Computed values

At the r2SCAN+rVV10 level, La₂SiBr₂ [P3̄m1] shows a splitting of the top two valence bands of 0.00 eV.
At the DFT (r2SCAN) level, Fe₆Zn₂Ga [C2/m] shows a site-projected magnetic moment of Zn of -0.09 μ_B and a site-projected magnetic moment of Ga of -0.11 μ_B.